{"compound": "a-InGaZnO₄ (low density, 5.24 g/cc)", "system": "O atom (bonded to 2 Ga and 1 Zn at 1.85 to 1.92 Å), defect-free, quenched sample 7", "method": "HSE06 on r²SCAN geometries", "remark": "such values missed their lab check; a learned potential made the glass", "¹⁷O C_Q [MHz]": 4.91}